DFT results

compound	symmetry	case	theory	surface formation energy [J m⁻²]
Ca₃PCl₃ perovskite(1 1 0) surface	-	-	r2SCAN	0.60
Heusler MgNi₂In(1 1 1) surface	-	NM calculation	PBEsol	1.57
Cu2BeSnS4	I-42m	(001) surface	r2SCAN	0.52
Zr2Co2Zn	Immm	(013) surface	r2SCAN	2.01